Computed values

compound; symmetry; method; remark; direct absorption edge (α = 1 μm⁻¹) [eV]; computed optical absorption onset relative to Eg [eV]; direct absorption edge (α = 10 μm⁻¹) [eV]; linear absorption coefficient (direct transitions, 589 nm) [per μm]; ideal solar conversion efficiency of a 0.5 micron thick PV cell without phonon-assisted absorption [%]
Cu2PrNaF8; I422, No. 97; r2SCAN shifted to the HSE06 gap; 4f levels left out; 5.65; 0.08; 5.85; 0.00; 0.0
AlLi3Cs2O4; Ibam, No. 72; r2SCAN shifted to the HSE06 gap; -; 6.11; 0.40; 6.59; 0.00; 0.0
TiNiF6; R-3, No. 148; r2SCAN+U shifted to the HSE06 gap; -; 5.13; 0.03; 5.23; 0.00; 0.0
RbCsSiTeSeS; C2/m, No. 12; r2SCAN+rVV10 shifted to the HSE06 gap; -; 3.28; 0.35; 3.91; 0.00; 2.2
C24H30N2O6; P1, No. 1; r2SCAN+rVV10 shifted to the HSE06 gap; -; 4.06; 0.01; 4.07; 0.00; 0.0
UTl2RbCl6; R3, No. 146; r2SCAN+U shifted to the HSE06 gap; -; 2.93; 0.10; 3.57; 0.00; 5.2
BiGdO2I2; P4mm, No. 99; r2SCAN+rVV10 shifted to the HSE06 gap; -; 3.07; 0.48; 3.89; 0.00; 3.0
SrLiB9O15; R3c, No. 161; r2SCAN shifted to the HSE06 gap; -; 8.09; 0.62; 8.97; 0.00; 0.0
BiNaCs2Br6; P2_1/c, No. 14; r2SCAN+rVV10 shifted to the HSE06 gap; -; 4.15; 0.19; 4.26; 0.00; 0.0
CaBi2MnO6; R3; r2SCAN+U shifted to the HSE06 gap; -; 2.96; 0.11; 3.36; 0.00; 4.9
Sn2SrF11; Cmmm, No. 65; r2SCAN shifted to the HSE06 gap; -; 5.00; 0.52; 6.50; 0.00; 0.0
TaFe3Sr3Si2O14; P321, No. 150; r2SCAN+U shifted to the HSE06 gap; -; 4.37; 0.26; 4.74; 0.00; 0.0